Simulation summary

r2SCAN molecular dynamics gives the recoil ejection of F from the surface of initially bare TiN(100) surface with N replaced by 3 F (5.6 per nm²) (F sitting 2.81 Å below the top atom, 3-fold coordinated to substrate Ti, one run after a 10.77 eV kick straight out along the normal, lateral cell area 0.71 nm², 0 K) a peak restoring force on F of 3.91 eV/Å, a vertical rise Δz of F at maximum force of 1.52 Å, an ejection angle from the surface normal as the F clears the surface of 0 degrees, an in-plane kinetic energy of F on leaving the surface of 0.00 eV, a slab kinetic energy as the F atom clears the surface of 1.29 eV and a greatest atomic displacement in the substrate at the instant the recoiling F escapes of 0.72 Å.